At the RPBE//rev-vdW-DF2 level, the reaction cyclo[CH(SiH3)CHCHCHCH]* → (Cp)* + SiH3* on Si/Ti-terminated C54-TiSi2(131) (axes a < b < c) shows a forward barrier Ea,fwd, referenced to the adsorbed reactant of 0.58 eV and an ETS − E(gas-phase reactant) of -0.08 eV.

According to ωB97M-V/SMD//B3LYP-D4, hydrolytic Zr–N bond cleavage with H3O⁺ in acidic aqueous solution (oxidised zirconium nitride surface modelled as a ZrF3-NHZr(OH)3 cluster) (3 additional explicit water molecules, 1 M etchant, hydrolysis) (remark: this method missed its lab check; the metal has fewer neighbors than in many solids, so may react far more easily than its film; the metal may hold too few waters; ωB97M-V's barriers on metals are below measured ones; forms with a further bridge, which can be much lower, were left out) has an activation free energy at 25 °C (largest rise from the reactants or any earlier minimum) of 52.1 kJ mol⁻¹ and a log10(k_Eyring/s⁻¹) per bond at 25 °C with 1 mol/L etchant of 3.7.

At the ωB97M-V/SMD//B3LYP-D4 level, the aqueous cleavage of the Si-O bond of Si(C2H5)(OH)2-OSiH3 (a cluster model of a low-k film or a silane's monolayer) by HF2⁻ (microsolvated by 3 extra waters, 1 mol/L etchant, associative route) (remark: this method missed its lab check; a lower path may exist) shows an activation free energy at 25 °C (largest rise from the reactants or any earlier minimum) of 61.1 kJ mol⁻¹, a log10(k_Eyring/s⁻¹) per bond at 25 °C with 1 mol/L etchant of 2.1 and a log_10 of the per-bond second-order Eyring rate constant (M⁻¹ s⁻¹) at 25 °C in the dilute limit of 2.1.

At the rev-vdW-DF2 on r²SCAN+rVV10 geometries level, the reaction Si-C + NH3 → Si-NH2 + H-C of one molecule with one Si-C bond in hydrogenated a-SiCN containing 39 atom % H (Si36N22C28H54 supercell) (for one 1.89 Å bond chosen to give a low-energy product, with 1 H, 1 N and 2 C around the Si under attack and 1 H plus 3 Si around the leaving C, at 90°, 110° and 146° to the bond) (remark: not checked against measurements; the glass is a bond-switching model) shows a pre-reactive complex energy relative to the separated reactants (free molecule and empty glass) of -0.45 eV.